DFT results

| formula | symmetry | system | theory | remark | electron band mass [m_e] |
|---|---|---|---|---|---|
| HgSe | Pnma, no. 62 | freestanding sheet, 1L | HSE06+D3 | - | 0.33 |
| Al$_5$P$_2$As$_2$Sb | Cm, no. 8 | - | DFT (PBEsol) | doubtful | 0.32 |
| Sb2S3 | P21/m | - | HSE06+D3(BJ) | doubtful | 0.31 |
| WMoSe$_2$Te$_2$ | Cm, no. 8 | freestanding sheet, 3-layer stack | r²SCAN+D3(BJ) | - | 0.50 |
| Sr$_2$Ca$_6$Si$_3$Ge | Pm, no. 6 | - | DFT (r2SCAN) | - | 0.25 |
| ZrSnS4 | Pmn21 | - | HLE17 | - | 0.57 |
| BiGaO$_3$ | Cm, no. 8 | - | DFT (r2SCAN) | - | 0.38 |
| AsSeCl | C2/m, no. 12 | - | HSE12 | - | 0.56 |